{"formula": "Ta3WC3", "sg": "R3m", "case": "neutral O interstitial, 28-atom cell", "xc": "PBEsol", "DOS within ~0.4 eV of E_F [states/eV per atom]": 0.373}
{"formula": "ScBi2SbSe6", "sg": "Cm", "xc": "PET-MAD-S 1.6+D3(BJ) (machine-learned potential)", "bulk modulus B_0 [GPa]": 35}